DFT results

tetragonal Mg3Cu2O5 in I4/mmm, no. 139 by SevenNet-l3i5 (machine-learned potential) → B0 163 GPa